First-principles data

r2SCAN meta-GGA predicts that S substituting for Al at the coincidence interface of NiAl(110) with N-terminated wurtzite AlN(000-1) (substituting on the most compressed Al site, one solute atom per 0.93 nm², matched at 8:11 surface cells, rotated by 12.4°, AlN strained by 3.7% and -2.7%) (remark: not checked against measurements; an idealized interface, with no sites tried inside the AlN) has an energy change on moving the solute from a substitutional site in bulk NiAl to the segregation site of -2.28 eV.
r2SCAN meta-GGA predicts that Ti substituted at Ni sites of the NiAl/bcc Ta (110)/(110) coincidence interface (solute coverage 1 atom per 0.70 nm², 2:3 coincidence cell, 0° rotation, Ta strained 0.1% and 0.1%) (remark: not checked against measurements; an idealized interface, with no sites tried inside the Ta) has an energy change on moving the solute from a substitutional site in bulk NiAl to the most stable segregation site of -0.89 eV.
r2SCAN meta-GGA gives substitutional Ti on Ni sites at the NiAl(110)/TaN(0001) interface (WC-type TaN, Ta-terminated) (1 solute per 1.51 nm², 13:20 surface unit cell match, twist angle 16.1°, TaN strain 1.5% and -0.6%) (remark: not checked against measurements; an idealized interface, with no sites tried inside the TaN) an energy change on moving the solute from a substitutional site in bulk NiAl to the most stable segregation site of -1.11 eV.
RPBE gives Ta_Al at the Σ3 (111)[1-10] STGB in CsCl-type NiAl (solute coverage of one atom per 0.57 nm²) (remark: not checked against measurements) an energy change on moving the solute from a substitutional site in bulk NiAl to the most stable segregation site of -0.59 eV.